Simulation summary

| compound | symmetry | system | method | result |
|---|---|---|---|---|
| titanium silicon carbide | P6_3/mmc, hexagonal | manganese hopping between interstitial positions | r²SCAN | Bader charge of Mn in the lowest-energy configuration -0.46 e; magnetic moment of the manganese atom in the minimum-energy configuration 2.09 μB; ΔV_rel (ground state) 10.6 Å^3; shortest Mn-Si distance in the lowest-energy state 2.23 Å; shortest Mn-Ti distance in the lowest-energy state 2.51 Å |
| titanium diboride | P6/mmm, hexagonal | manganese hopping between interstitial positions | r²SCAN | Bader charge on Mn at the saddle point -0.13 e; local magnetic moment on Mn in the transition state 0.33 μB; defect relaxation volume in the saddle-point configuration 16.9 Å^3; d_min(Mn-Ti) at the TS 1.85 Å; d_min(Mn-B) at the TS 1.88 Å |